| crystal | space group | system | method | remark | K_0 [GPa] |
|---|---|---|---|---|---|
| AlCo2Pd2Ti2Zn | P-4m2 | - | SevenNet-0 (machine-learned potential) | - | 157 |
| Al9NiRu2Ta4 | P4mm | - | r²SCAN | - | 167 |
| Ba2MoO6Ti | Fm-3m | - | r²SCAN | - | 184 |
| Sn2VTe4 | P-1 | - | PET-OMat-S (machine-learned potential) | - | 40 |
| In2NaNi2 | C2/m | at the lattice parameters of SrNi2In2 | PBEsol | - | 41 |
| AlMoTi2 | P4/mmm | - | r²SCAN | - | 145 |
| AuCu2GaSc4 | R-3m | - | r²SCAN | - | 99 |
| Co3Pt2 | P-3m1 | - | EAM (force field) | - | 217 |
| BaO6Ta4 | P4/mmm | - | r²SCAN | - | 220 |
| AlGePt5 | P4/mmm | at the lattice parameters of Pt5InGe | PBEsol | - | 174 |
| O8P2SrTi | P-3m1 | - | MACE-MPA-0+D3(BJ) (machine-learned potential) | - | 78 |
| CaO3Sb | R-3 | - | SevenNet-l3i5+D3(BJ) (machine-learned potential) | - | 119 |
| AgAlRu3Ta3 | Pmm2 | - | r²SCAN | - | 220 |
| CoMnNi2 | I4/mmm | - | MEAM (force field) | - | 184 |
| HfSc2Zn3 | P4/mmm | - | PBEsol | - | 96 |
| SiSn | P3m1 | - | PBEsol | - | 62 |
| Hf2NZr | P4/nmm | - | r²SCAN | - | 145 |
| CdHgMgS3 | C222 | - | PET-OMat-S (machine-learned potential) | - | 53 |
| FN | P-1 | - | rev-vdW-DF2 | - | 6 |
| C6H14Fe2N4O4Te2 | P-1 | - | rVV10 | - | 12 |
| CsK3S2 | I-42d | - | MACE-MPA-0 (machine-learned potential) | - | 16 |
| CuSbTe2 | P21/m | - | PET-OMat-S (machine-learned potential) | - | 25 |
| CaMgO7V2 | C2 | - | PET-OMAD-S (machine-learned potential) | - | 83 |
| GeO3Zn | R32 | at the lattice parameters of NiGeO3 | r²SCAN | - | 241 |
| BeMg3S2Se2 | R3m | - | r²SCAN | - | 61 |
| BrInSe | P63mc | - | vdW-DF3-opt2 | doubtful: the cell is unstable against strain in DFT | 25 |
| W2GaC | R-3m | on the lattice of Nb2GaC | SevenNet-0 (machine-learned potential) | - | 47 |
| V3Nb7 | C2/m | - | SevenNet-l3i5 (machine-learned potential) | - | 176 |
| AlCNi2Ru | P4/mmm | - | MACE-MPA-0 (machine-learned potential) | - | 187 |
| AuCu3-type UPb3 | Pm-3m | - | HSE06 | not the ground state; doubtful: the cell isn't fully relaxed | 61 |
| Y3CoScS7 | P63 | - | SevenNet-0 (machine-learned potential) | - | 58 |
| AlMg3Pt4 | I4/mmm | - | SevenNet-0 (machine-learned potential) | - | 139 |